Simulation summary

Within r²SCAN, an orthorhombic Sc₂Ni₂Pb(041) slab in Cmmm, orthorhombic (no spin) is found to have an E_surf of 1.2 J m-2.
Within r²SCAN+rVV10, a tetragonal Pb₅ZrTi₄O₁₅(100) slab in P4, tetragonal is found to have an E_surf of 1.1 J m-2.
a cubic Zn₃MnSe₄(331) slab in P4̄3m, cubic was studied in r²SCAN, where its E_surf equals 0.6 J m-2.
a cubic CsCrN₂(110) slab in Fd3̄m, cubic was studied in r²SCAN, where its E_surf equals 0.6 J m-2.
Within r²SCAN+rVV10, a monoclinic ZnSnAsP(021) slab in Cc, monoclinic (remark: may be polar) is found to have an E_surf of 1.0 J m-2.
Within r²SCAN+rVV10, a trigonal PbS₂(011̄1) slab in P3̄m1, trigonal is found to have an E_surf of 0.2 J m-2.
a monoclinic K₂Mn₂Si₃O₉(100) slab in Pc, monoclinic was studied in r²SCAN, where its E_surf equals 0.9 J m-2.
Within r²SCAN, the (111) surface of Fe21Al2B6 in Fm-3m is found to have an E_surf of 2.4 J m-2.
The (310) surface of Mn3Fe5 in Cmmm was studied in r²SCAN, where its E_surf equals 2.2 J m-2.
a 6H-BaTcO₃(101̄2) slab in P6₃/mmc, hexagonal was studied in r²SCAN (remark: perhaps lowered by a distortion), where its E_surf equals 1.4 J m-2.
The (001) surface of BaLa2Ta2N6 in I4/mmm was studied in r²SCAN, where its E_surf equals 0.9 J m-2.
a cubic Mg₃AlN(310) slab in Pm3̄m, cubic was studied in r²SCAN, where its E_surf equals 1.0 J m-2.